Task: estimate the HSE06+D3(BJ) result for ordered W0.5Mo0.5S2 [Amm2, No. 38].
Answer: enthalpy of formation -1.04 eV atom⁻¹

Q: What does DFT (r2SCAN) give for GaNiPd [P4/nmm, No. 129]?
A: The enthalpy of formation is -0.45 eV atom⁻¹.

Task: estimate the DFT (PBEsol) result for Ga3NiSc2 [P3m1, No. 156].
Answer: enthalpy of formation -0.65 eV atom⁻¹

Q: What does LAK give for W2RuC2N [Amm2, No. 38] (remark: doubtful: it includes the strain energy of another functional's geometry)?
A: The enthalpy of formation is 0.05 eV atom⁻¹.

Q: What does mBEEF give for Sc3HfAl2C2 [P3m1]?
A: The enthalpy of formation is -0.59 eV atom⁻¹.

Q: What does RPA@r²SCAN give for NiTiSb [P4/nmm, No. 129]?
A: The enthalpy of formation is -0.48 eV atom⁻¹.

Task: estimate the TM result for Al4ScLuS8 [C2/m, No. 12] (remark: doubtful: it includes the strain energy of another functional's geometry).
Answer: enthalpy of formation -1.29 eV atom⁻¹

Q: What does r²SCAN+SOC give for HfZrP2S2 [Imm2] (remark: doubtful: it includes the strain energy of another functional's geometry)?
A: The enthalpy of formation is -1.46 eV atom⁻¹.

Q: What does r²SCAN+D3(BJ)-ATM give for Cs2MoF5 [P4/mmm] (remark: not the ground state)?
A: The enthalpy of formation is -2.88 eV atom⁻¹.

Q: What does DFT (PBEsol) give for Ag4YLa3Te8 [P1, No. 1]?
A: The enthalpy of formation is -0.93 eV atom⁻¹.

Q: What does SCAN give for WB4 [P6_3/mmc, No. 194]?
A: The enthalpy of formation is -0.18 eV atom⁻¹.

Q: What does SCAN give for ordered Mg0.5Cd0.5Se [Cm, No. 8] (remark: doubtful: it includes the strain energy of another functional's geometry)?
A: The enthalpy of formation is -1.07 eV atom⁻¹.

Q: What does r²SCAN+D3(BJ)-ATM give for AlInHfY [P4mm, No. 99]?
A: The enthalpy of formation is -0.40 eV atom⁻¹.

Task: estimate the DFT-LDA result for HfAgCsF6 [P312, No. 149].
Answer: enthalpy of formation -3.26 eV atom⁻¹

Task: estimate the hybrid DFT (HSE06) result for InSeO3F [P2_1/m, No. 11].
Answer: enthalpy of formation -1.43 eV atom⁻¹

Task: estimate the MACE-MPA-0+D3(BJ) (machine-learned potential) result for Zn2CdMgSe4 [I-42m, No. 121].
Answer: enthalpy of formation -0.79 eV atom⁻¹

Q: What does DFT-LDA give for Sn2Cd4SeTe5 [P3m1, No. 156] (remark: doubtful: it includes the strain energy of another functional's geometry)?
A: The enthalpy of formation is -0.27 eV atom⁻¹.

Q: What does DFT (r2SCAN) give for BiNa3Sb2Te6 [C2/m, No. 12]?
A: The enthalpy of formation is -0.57 eV atom⁻¹.

Q: What does DFT (PBEsol) give for Cu3Au2 [I4/mmm, No. 139]?
A: The enthalpy of formation is -0.03 eV atom⁻¹.

Task: estimate the hybrid DFT (HSE06) result for In6P3NSb2 [P3m1, No. 156].
Answer: enthalpy of formation -0.04 eV atom⁻¹

Task: estimate the DFT (r2SCAN) result for Sn3Ge3SeSTe4 [Cm, No. 8].
Answer: enthalpy of formation -0.18 eV atom⁻¹

Q: What does DFT-LDA give for Au3Rh [Pm-3m, No. 221]?
A: The enthalpy of formation is 0.18 eV atom⁻¹.

Q: What does DFT (PBEsol) give for LuTeH [P-6m2]?
A: The enthalpy of formation is -1.11 eV atom⁻¹.

Q: What does AM05 give for Al3SiCN3 [Pm, No. 6] (remark: doubtful: it includes the strain energy of another functional's geometry)?
A: The enthalpy of formation is -1.17 eV atom⁻¹.